| Formula | Method | Minimum Cu-Cu distance [Å] |
|---|---|---|
| Σ59 (553)[1-10] symmetric tilt grain boundary in fcc Cu | r2SCAN | 2.35 |